Simulation summary

monoclinic HfO2 (P21/c, monoclinic), (Si_Hf + Nb_Hf) complex, charge 0, spin 1/2, about C1 symmetry, nucleus: Nb with 7 O at 2.01 to 2.27 Å, part of the defect and with the most spin
functional: PBEsol on HSE06 geometries
remark: not checked against measurements; the sign means little, as η is near 1
⁹³Nb quadrupolar coupling constant (C_Q): -64.8 MHz

monoclinic ZrO2 (P21/c, monoclinic), (Nb_Zr + La_Zr) complex, charge -1, spin 1/2, about C1 symmetry, nucleus: Nb with 7 O at 1.98 to 2.29 Å, part of the defect and with the most spin
functional: r2SCAN on HSE06 geometries
remark: not checked against measurements
⁹³Nb quadrupolar coupling constant (C_Q): -106 MHz